compound; symmetry; system; method; remark; total spin moment ms of the cell [Bohr magnetons]; largest single-site spin moment (m_max) [Bohr magnetons]
Sr2VN3; C2/c; Sn substituting for V, 1 in 4; GGA-PBEsol; -; 0.987; 0.144
LiNbO2; P63/mmc; Mn substituting for Li, 25% Mn; r2SCAN+rVV10; -; 4; 3.559
montebrasite (LiHAlPO5); -; Si_Al (site 1 of 2), 1 of 4 replaced; GGA-PBEsol; -; 0.944; 0.283
V2CrGaO6; R3; Ni_V (site 1 of 2), 1 of 8 replaced; r2SCAN+rVV10; -; 3; 2.477
In4NAs3; P21; Fe substituting for In (site 2 of 4), 1 in 16; GGA-PBEsol; doubtful: the moment doesn't fit the electron count, so bands are partly filled on this k-mesh; 2.884; 2.536
VS2N3Br2; P-1; neutral Br vacancy (1-fold site), 32-atom cell; DFT-LDA; -; 1.001; 0.687
Sr6Sn2O; P21/c; V_Sr⁰ (site 3 of 3), cell size N_atoms = 36; PBEsol+D3; doubtful: the moment doesn't fit the electron count, so bands are partly filled on this k-mesh; 1.591; 0.184
Mg2HgZn2Se5; I-4m2; P_Se (next to 4 Mg), 1 of 25 replaced; r2SCAN+D4; doubtful; 0.491; 0.169